[B3LYP-D4/C-PCM] intermediate in the aqueous cleavage of the W-N bond of WO2(OH)-NHWO2OH (a cluster model of the oxidised surface of a nitride of W) by HF with H3O⁺, 3 further explicit waters, etchant at 1 mol/L, its parts already together, a path on which the metal first binds the new group; at this point: with the bond whole and a new group other than water on the metal: distance between the central W and the leaving N = 2.175 Å, new-bond length d(W–F) = 1.916 Å, new bond–leaving group bond angle = 160 °
[B3LYP-D4/C-PCM] second intermediate in the aqueous cleavage of the W-N bond of WO2(OH)-NHWO2OH (a cluster model of the oxidised surface of a nitride of W) by H3PO4, 3 further explicit waters, etchant at 1 mol/L, a path on which the metal first binds the new group; at this point: with the bond whole and a new group other than water on the metal: distance between the central W and the leaving N = 2.214 Å